Computed values

RPBE predicts that Mg2 Pb1 Se3 (space group P-3m1, trigonal) has a lowest q = 0 optical phonon frequency ν_opt (minus sign if imaginary) of 56.43 cm^-1. PET-OMAD-S (machine-learned potential) predicts that K1 La1 O6 Zr2 (space group P4/mmm, tetragonal) (at 10 GPa) has an atomic volume of 13.3 Å³/atom.